- Cr5B3 (I4/mcm), r2SCAN structure: DFT-HSE06 specific Sharvin conductance, (001) plane 0.852 ×10¹⁵ S/m², specific Sharvin conductance, (100) plane 0.757 ×10¹⁵ S/m², specific Sharvin conductance, (110) plane 0.765 ×10¹⁵ S/m², specific Sharvin conductance, (101) plane 0.805 ×10¹⁵ S/m², specific Sharvin conductance, (111) plane 0.788 ×10¹⁵ S/m²
- Mn-doped polar orthorhombic ZrO₂ (Pca2₁) with Mn on 6.25% of cation sites and charge-compensating vacancies on 3.12% of O sites, fully relaxed, one Zr₃₀Mn₂O₆₂ SQS, uniform shift-across (SA) switching path through Pbcm, O passing through the cation planes: DFT-r2SCAN (remark: not checked against measurements) polarisation switching barrier 131.2 meV per formula unit, energy of the switched state relative to the initial state, with the dopant sites unchanged 0.1 meV per formula unit, spontaneous polarization Ps (half the switched charge along c) 65.1 μC cm⁻²
- reaction of the F⁻ ion with SiH(SiH₃)₂-H (a cluster model of Si) in water that breaks the Si-H bond, 1 M etchant, 4 more waters treated explicitly, associative channel: r2SCAN-D4/SMD//B3LYP-D4 (remark: this method missed its lab check) complexation free energy at 25 °C (reactant complex minus separated reactants) 28.7 kJ mol⁻¹, ΔG_TS1 relative to the sum of the isolated reactants (Si–F bond making, T = 25 °C) 68.8 kJ mol⁻¹, Gibbs free energy of the intermediate (adduct) relative to the separated reactants at 25 °C 52.9 kJ mol⁻¹, G(TS2) − G(separated reactants) for the Si–H bond-breaking and H-transfer step at 25 °C 95.8 kJ mol⁻¹, Gibbs free energy of the product complex relative to the separated reactants at 25 °C -2.8 kJ mol⁻¹
- low-density amorphous InGaZnO₄ (4.75 g/cm³), Ga atom (bonded to 4 O at 1.82 to 1.91 Å), quenched structure 6, no defects: HSE06 on r2SCAN geometries (remark: such values missed their lab check; a learned potential made the glass) ⁷¹Ga quadrupole coupling C_Q (eQV_zz/h) 17.4 MHz